Simulation summary

monoclinic HfO2, Lu_Hf–Li_i pair by PBE0 (remark: some electrons of Lu_Hf–Li_i(-2) may be the host's own; some electrons of Li_i(-1) may be the host's own) -> binding energy (positive if they attract) (Lu_Hf(-1) + Li_i(-1) → Lu_Hf–Li_i(-2)) -0.03 eV